tetragonal CaS2Yb in P4/mmm | r2SCAN meta-GGA | net magnetic moment 0.00 μB/atom
BeV4O8 in F-43m | r2SCAN+U | net magnetic moment 0.00 μB/atom